We ran GW (G0W0@PBE) on Sr4SnTe5 (strontium tin telluride) (I4/mmm) (+1.5% uniaxial strain along [001]) and found that its calculated smallest direct gap is 1.214 eV.